Calculated properties

Within r²SCAN, ilmenite-type SnMgO3 (temperature: 300 K) is found to have an ω at 50% κ_ph accumulation of 70 cm-1 and an ω at 90% κ_ph accumulation of 216 cm-1.